| compound | space group | functional | remark | result |
|---|---|---|---|---|
| monoclinic Bi₂Te₂O₇ | C2/m | r2SCAN meta-GGA | has imaginary modes | most imaginary phonon frequency -64 cm-1; highest phonon frequency 746 cm-1; highest longitudinal phonon frequency at gamma 746 cm-1 |
| BaSiH6 | R-3m | r2SCAN meta-GGA | has imaginary modes | most imaginary phonon frequency -192 cm-1; highest phonon frequency 1911 cm-1 |
| tetragonal LaAgZnF₆ | P4₂nm | r2SCAN meta-GGA | has imaginary modes | most imaginary phonon frequency -39 cm-1; highest phonon frequency 498 cm-1 |
| orthorhombic BaLaCuSe₃ | Cmcm | r2SCAN+rVV10 | has imaginary modes | most imaginary phonon frequency -19 cm-1; highest phonon frequency 222 cm-1; highest longitudinal phonon frequency at gamma 222 cm-1 |
| orthorhombic Ag₄AuF₅ | Immm | r2SCAN meta-GGA | has imaginary modes | most imaginary phonon frequency -14 cm-1 |
| orthorhombic perovskite lanthanum yttrium oxide | - | r2SCAN meta-GGA | has imaginary modes | most imaginary phonon frequency -15 cm-1; highest phonon frequency 612 cm-1; highest longitudinal phonon frequency at gamma 612 cm-1 |
| LiNbWO6 | P-421m | r2SCAN meta-GGA | has imaginary modes | most imaginary phonon frequency -36 cm-1; highest phonon frequency 981 cm-1; highest longitudinal phonon frequency at gamma 981 cm-1 |
| Hf5S8 | R-3m | r2SCAN meta-GGA | has imaginary modes | most imaginary phonon frequency -31 cm-1; highest phonon frequency 398 cm-1 |